Crystal, Space group, Method, Electron effective mass m* [m0]
Li4PdSnO6, C2, DFT (r2SCAN), 2.20
TcLi8O6, R-3, DFT (r2SCAN), 7.60
OsNbLiGe, F-43m, DFT (r2SCAN), 0.36
V8BaO21, P-1, DFT (r2SCAN), 1.70
Pu2CdCuO8, Cmmm, DFT (r2SCAN), 2.30
CsMgScF6, Imma, DFT (r2SCAN), 7.80
Ti2Cs2S9, R3, r²SCAN+rVV10, 2.80
BiErI6, C2, r²SCAN+rVV10, 1.30